Calculated properties

α-gallium mononitride, Ca–B complex (Ca$_{\mathrm{Ga}}$–B$_{\mathrm{Ga}}$), charge 0, Cs symmetry; HSE06 at r²SCAN's lattice; bond length B-N (the shortest at the defect) 1.442 Å